Computed values

When ordered Hf<sub>0.25</sub>Zr<sub>0.5</sub>Ti<sub>0.25</sub>O<sub>2</sub> in P-4m2 (under 16 GPa pressure) is calculated with GGA-PBE, the calculated band gap is 2.37 eV.

We ran GGA-PBEsol on ordered Ta<sub>0.5</sub>Nb<sub>0.5</sub>MoCo<sub>4</sub> in P3m1 (+2% [1-100] uniaxial strain, lateral dimensions fixed) and found that its calculated band gap is 0.00 eV.